Calculated properties

| compound | space group | functional | result |
|---|---|---|---|
| In3Ir2Y2 | C2/m | DFT-r2SCAN | C44 60.9 GPa; C55 52.4 GPa; C66 37.8 GPa; C15 0.6 GPa; C25 -2.3 GPa; C35 19.5 GPa |
| ZnAu2Hf | Fm-3m | DFT-r2SCAN | reflection dip wavelength λ_dip 610 nm; reflectivity at the dip 43 % |
| Pu2RbCl7 | Cmmm | r2SCAN+rVV10 | energy above the convex hull 67 meV per atom; cohesive energy 4.17 eV per atom; crystallographic density D_x 4.23 g/cm3; formation energy per atom including spin-orbit coupling -2.408 eV per atom |
| Cu15Mn2Sr2 | R-3m | DFT-r2SCAN | minimum Mn–Mn interatomic distance 2.44 Å; minimum Cu–Cu interatomic distance 2.48 Å; nearest-neighbour bond length d(Sr–Cu) 3.10 Å |